Calculated properties

Crystal  Space group  System  Theory  Remark  Result  observed
As  Cmce, no. 64  2D form, 1-layer-thick film  PBE+D3(BJ)  -  ionization potential 4.13 eV  -
InSc2N3  I4/mmm, no. 139  (110) surface, 9.2 Å thick  DFT (LDA)  doubtful: it includes the strain energy of another functional's geometry  surface energy 1.38 J/m²  -
cubic antiperovskite Na3OCl  -  neutral oxygen vacancy defect, calculated in a cell of 35 atoms  DFT (r2SCAN)  -  mean outward shift of the defect site's first shell of neighbours 0.060 Å; largest shift of a host atom 0.074 Å  -
CoLaSi  P4/nmm, no. 129  -  DFT-PBEsol  -  lattice constant a 3.994 Å; lattice constant c 7.178 Å; density 6.552 g/cm³; mean distance to the nearest neighbour 2.540 Å; shortest distance between two atoms 2.304 Å  a = 4.069, c = 7.18 Å (PbFCl type)